We ran harmonic transition-state theory on rev-vdW-DF2 on the surface reaction Pt(CH2CHCH2)2* + O* ⟶ Pt(CH2CHCH2)* + CH2CH(CH2)O* on the Pt(111) slab (remark: this method missed its lab check on barriers; a much lower path may exist; only an estimate, as no saddle converged) and found that its log₁₀(k_1/s⁻¹), forward step, per site with θ = 1 for each adsorbed reactant, T = 200 °C is -9.0, its log₁₀(k_1/s⁻¹), forward step, per site with θ = 1 for each adsorbed reactant, T = 300 °C is -4.6, its log₁₀(k_1/s⁻¹), forward step, per site with θ = 1 for each adsorbed reactant, T = 400 °C is -1.5 and its log10(k_rev/s⁻¹) at 300 °C, per site at unit coverages is -4.1.

When the reaction Mo((CH3)3CN)2(N(CH3)2)2* → Mo((CH3)3CN)2(CH3NCH2)(N(CH3)2)* + H* on Mo(110) precovered with 14.3 Al per nm² (1.75 nm² cell) is calculated with harmonic transition-state theory on r²SCAN+rVV10//rev-vdW-DF2 (remark: the same calculation in rev-vdW-DF2 missed its lab check on clean surfaces' barriers; may be too fast, as any rise to the separated fragments isn't counted), the decadic logarithm of the forward rate coefficient in s⁻¹ at 200 °C is 3.3, the decadic logarithm of the forward rate coefficient in s⁻¹ at 300 °C is 5.0, the decadic logarithm of the forward rate coefficient in s⁻¹ at 400 °C is 6.3 and the log10 of the reactive uptake coefficient per gas-surface collision at T = 300 °C is 0.0.

When the reaction CH3N(CH3)CH2CHNCH* → N(CH3)2* + CH2CHNCH* on Al-terminated NiAl(100) is calculated with harmonic transition-state theory on rev-vdW-DF2 (remark: this method missed its lab check on barriers), the decadic logarithm of the forward rate coefficient in s⁻¹ at 200 °C is 6.1, the decadic logarithm of the forward rate coefficient in s⁻¹ at 300 °C is 7.5, the decadic logarithm of the forward rate coefficient in s⁻¹ at 400 °C is 8.5 and the log10(k_rev/s⁻¹) at 300 °C, per site at unit coverages is 0.8.

When the reaction Hf(NH3)Cp2* → Hf(NH3)(Cp)* + (Cp)* on Hf/N-terminated HfN(100) is calculated with harmonic transition-state theory on rev-vdW-DF2 (remark: this method missed its lab check on barriers; the barrier may be far too high, as the path may not begin at the reactant's lowest pose), the decadic logarithm of the forward rate coefficient in s⁻¹ at 200 °C is 8.3, the decadic logarithm of the forward rate coefficient in s⁻¹ at 300 °C is 9.5, the decadic logarithm of the forward rate coefficient in s⁻¹ at 400 °C is 10.3 and the log10(k_rev/s⁻¹) at 300 °C, per site at unit coverages is 8.1.